Calculated properties

| Formula | Space group | Case | Functional | Remark | Substitution energy [eV] |
|---|---|---|---|---|---|
| Ga₅InP₅As | #8 | Se_P (site 5 of 5), 1 in 15 | DFT-HSE06 | doubtful: it includes the strain energy of another functional's geometry | 0.75 |
| CaCo6As4 | P-6m2 | Fe substituting for Co (11-fold site), 1 in 18 | DFT-r2SCAN | doubtful: the cells may be in different spin or electronic states, so their differences needn't come from the stated change | -0.64 |